compound, case, method, remark, result
bare Re(0001), "ordered monolayer of the phosphonic acid C12H27O3P (R-PO(OH)2 → RPO3H* + ½ H2, R = dodecyl), 5.08 molecules per nm², 1 per cell", rev-vdW-DF2, not checked against measurements, "average reaction energy per adsorbate (uncoated surface and gas as reference, negative = favourable) -3.21 eV; ΔE_rxn per unit area (vs uncoated surface + gas, negative if exothermic) -16.3 eV/nm²; work function of the bare surface 5.29 eV"
bare AlN(101̄0) surface, "ordered monolayer of the thiol C12H23F3S (R-SH → RS* + H*, R = 12,12,12-trifluorododecyl, H* on a surface anion), 2.59 molecules per nm², 2 per cell", BEEF-vdW on rev-vdW-DF2 geometries, not checked against measurements, "average reaction energy per adsorbate (uncoated surface and gas as reference, negative = favourable) -3.63 eV"
bare (111)-oriented rhodium surface, "ordered monolayer of the alkyne C12H5F17 (R-C≡CH → RCC* + ½ H2, R = 1H,1H,2H,2H-perfluorodecyl), 2.68 molecules per nm², 1 per cell", rev-vdW-DF2, not checked against measurements, "average reaction energy per adsorbate (uncoated surface and gas as reference, negative = favourable) -2.71 eV; ΔE_rxn per unit area (vs uncoated surface + gas, negative if exothermic) -7.3 eV/nm²; work function of the bare surface 5.45 eV"
bare (111)-oriented platinum surface, "ordered monolayer of the sulfonic acid C12H26O3S (R-SO3H → RSO3* + ½ H2, R = dodecyl), 5 molecules per nm², 1 per cell", r2SCAN+rVV10 on rev-vdW-DF2 geometries, not checked against measurements; includes a rearrangement of the surface, "average reaction energy per adsorbate (uncoated surface and gas as reference, negative = favourable) -1.60 eV"
clean rutile SnO₂(110), "ordered monolayer of the thiol C10H5F17S (R-SH → RS* + H*, R = 1H,1H,2H,2H-perfluorodecyl, H* on a surface anion), 3.11 molecules per nm², 2 per cell", rev-vdW-DF2, not checked against measurements; sensitive to the slab's thickness, "average reaction energy per adsorbate (uncoated surface and gas as reference, negative = favourable) -2.46 eV; ΔE_rxn per unit area (vs uncoated surface + gas, negative if exothermic) -7.6 eV/nm²"
uncoated beta-Ga₂O₃(010), "ordered monolayer of the sulfonic acid C18H38O3S (R-SO3H → RSO3* + H*, R = octadecyl, H* on a surface anion), 1.46 molecules per nm², 1 per cell", r2SCAN+rVV10 on rev-vdW-DF2 geometries, "not checked against measurements; the uncoated surface has a lower, rebuilt form", "average reaction energy per adsorbate (uncoated surface and gas as reference, negative = favourable) -5.09 eV"
bare anatase TiO2(101), "ordered monolayer of the sulfonic acid C10H5F17O3S (R-SO3H → RSO3* + H*, R = 1H,1H,2H,2H-perfluorodecyl, H* on a surface anion), 2.58 molecules per nm², 1 per cell", optB88-vdW on rev-vdW-DF2 geometries, not checked against measurements, "average reaction energy per adsorbate (uncoated surface and gas as reference, negative = favourable) -3.08 eV"
"bare CoSi2(111), ending in a Si-Co-Si trilayer", "ordered monolayer of the thiol C6H6S (R-SH → RS* + ½ H2, R = phenyl), 4.1 molecules per nm², 2 per cell", optB88-vdW on rev-vdW-DF2 geometries, not checked against measurements, "average reaction energy per adsorbate (uncoated surface and gas as reference, negative = favourable) -1.53 eV"
bare (0001)-oriented ruthenium surface, "ordered monolayer of the phosphonic acid C7H9O3P (R-PO(OH)2 → RPO3H* + ½ H2, R = benzyl), 3.17 molecules per nm², 1 per cell", r2SCAN+rVV10 on rev-vdW-DF2 geometries, not checked against measurements, "average reaction energy per adsorbate (uncoated surface and gas as reference, negative = favourable) -2.77 eV; work function of the bare surface 5.17 eV"
bare Cu(100), "ordered monolayer of the carboxylic acid C13H10O2 (R-COOH → RCOO* + ½ H2, R = biphenyl-4-yl), 4.51 molecules per nm², 2 per cell", r2SCAN+rVV10 on rev-vdW-DF2 geometries, not checked against measurements, "average reaction energy per adsorbate (uncoated surface and gas as reference, negative = favourable) -1.92 eV; work function of the bare surface 4.65 eV"
bare NiAl(110) surface, "ordered monolayer of the carboxylic acid C13H23F3O2 (R-COOH → RCOO* + ½ H2, R = 12,12,12-trifluorododecyl), 2.89 molecules per nm², 1 per cell", optB88-vdW on rev-vdW-DF2 geometries, not checked against measurements, "average reaction energy per adsorbate (uncoated surface and gas as reference, negative = favourable) -3.01 eV"
bare GaN(101̄0) surface, "ordered monolayer of the phosphonic acid C2H7O3P (R-PO(OH)2 → RPO3H* + H*, R = ethyl, H* on a surface anion), 3.04 molecules per nm², 1 per cell", rev-vdW-DF2, "not checked against measurements; protons moved, so the layer isn't quite the equation's product", "average reaction energy per adsorbate (uncoated surface and gas as reference, negative = favourable) -5.32 eV; ΔE_rxn per unit area (vs uncoated surface + gas, negative if exothermic) -16.2 eV/nm²"
bare (110)-oriented tantalum surface, "ordered monolayer of the carboxylic acid C3H6O2 (R-COOH → RCOO* + ½ H2, R = ethyl), 3.72 molecules per nm², 2 per cell", rev-vdW-DF2, "not checked against measurements; a carboxylate has bent over, and binds through its carbon too", "average reaction energy per adsorbate (uncoated surface and gas as reference, negative = favourable) -3.58 eV; ΔE_rxn per unit area (vs uncoated surface + gas, negative if exothermic) -13.3 eV/nm²"
diamond(111) surface whose top C atoms each carry one H, "ordered monolayer of the alkene C6H12 (C-H* + R-CH=CH2 → C-CH2CH2R*, R = butyl), 3.65 molecules per nm², 1 per cell", r2SCAN+rVV10 on rev-vdW-DF2 geometries, not checked against measurements, "average reaction energy per adsorbate (uncoated surface and gas as reference, negative = favourable) -0.66 eV"
bare TiC(100), "ordered monolayer of the thiol C18H38S (R-SH → RS* + ½ H2, R = octadecyl), 3.57 molecules per nm², 1 per cell", r2SCAN+rVV10 on rev-vdW-DF2 geometries, not checked against measurements, "average reaction energy per adsorbate (uncoated surface and gas as reference, negative = favourable) -2.44 eV; work function of the bare surface 4.56 eV"
bare (111)-oriented silver surface, "ordered monolayer of the phosphonic acid C12H27O3P (R-PO(OH)2 → RPO3* + H2, R = dodecyl), 3.47 molecules per nm², 1 per cell", r2SCAN+rVV10 on rev-vdW-DF2 geometries, not checked against measurements, "average reaction energy per adsorbate (uncoated surface and gas as reference, negative = favourable) -1.11 eV; work function of the bare surface 4.51 eV"
bare Au(111), "ordered monolayer of the thiol C6H5F9S (R-SH → RS* + ½ H2, R = 1H,1H,2H,2H-perfluorohexyl), 2.75 molecules per nm², 1 per cell", rev-vdW-DF2, not checked against measurements; without the metal adatoms that real thiolates bind; without the herringbone reconstruction, "average reaction energy per adsorbate (uncoated surface and gas as reference, negative = favourable) -1.01 eV; ΔE_rxn per unit area (vs uncoated surface + gas, negative if exothermic) -2.8 eV/nm²"
bare (111)-oriented iridium surface, "ordered monolayer of the thiol C6HF5S (R-SH → RS* + ½ H2, R = pentafluorophenyl), 3.14 molecules per nm², 2 per cell", BEEF-vdW on rev-vdW-DF2 geometries, "not checked against measurements; a thicker slab probably binds a little more strongly; a ring has leant over, and binds through its carbons", "average reaction energy per adsorbate (uncoated surface and gas as reference, negative = favourable) -1.21 eV"
uncoated beta-Mo₂N(001), "ordered monolayer of the phosphonic acid C4H11O3P (R-PO(OH)2 → RPO3H* + ½ H2, R = butyl), 3.69 molecules per nm², 2 per cell", rev-vdW-DF2, "not checked against measurements; r2SCAN+rVV10's magnetism here may be an artefact; the uncoated surface has a lower, rebuilt form; protons moved, so the layer isn't quite the equation's product", "average reaction energy per adsorbate (uncoated surface and gas as reference, negative = favourable) -3.50 eV; ΔE_rxn per unit area (vs uncoated surface + gas, negative if exothermic) -12.9 eV/nm²"
bare Pd(111), "ordered monolayer of the phosphonic acid C18H39O3P (R-PO(OH)2 → RPO3H* + ½ H2, R = octadecyl), 4.36 molecules per nm², 2 per cell", optB88-vdW on rev-vdW-DF2 geometries, "not checked against measurements; r2SCAN+rVV10's magnetism here may be an artefact; without spin, though the layer may be magnetic", "average reaction energy per adsorbate (uncoated surface and gas as reference, negative = favourable) -3.14 eV"
bare ZrN(100) surface, "ordered monolayer of the carboxylic acid C5H10O2 (R-COOH → RCOO* + ½ H2, R = butyl), 3.18 molecules per nm², 1 per cell", rev-vdW-DF2, not checked against measurements, "average reaction energy per adsorbate (uncoated surface and gas as reference, negative = favourable) -3.28 eV; ΔE_rxn per unit area (vs uncoated surface + gas, negative if exothermic) -10.4 eV/nm²; work function of the bare surface 2.73 eV"
bare (111)-oriented nickel surface, "ordered monolayer of the alcohol C8H18O (R-OH → RO* + ½ H2, R = octyl), 4.81 molecules per nm², 1 per cell", optB88-vdW on rev-vdW-DF2 geometries, not checked against measurements, "average reaction energy per adsorbate (uncoated surface and gas as reference, negative = favourable) -1.49 eV"
"bare tetragonal SrTiO3(001), SrO-ended", "ordered monolayer of the phosphonic acid C12H27O3P (R-PO(OH)2 → RPO3H* + H*, R = dodecyl, H* on a surface anion), 3.3 molecules per nm², 1 per cell", r2SCAN+rVV10 on rev-vdW-DF2 geometries, "not checked against measurements; protons moved, so the layer isn't quite the equation's product; includes a rearrangement of the surface", "average reaction energy per adsorbate (uncoated surface and gas as reference, negative = favourable) -4.25 eV"
bare rutile GeO2(110), "ordered monolayer of the alcohol C12H26O (R-OH → RO* + H*, R = dodecyl, H* on a surface anion), 3.74 molecules per nm², 2 per cell", optB88-vdW on rev-vdW-DF2 geometries, "not checked against measurements; sensitive to the slab's thickness; protons moved, so the layer isn't quite the equation's product", "average reaction energy per adsorbate (uncoated surface and gas as reference, negative = favourable) -2.84 eV"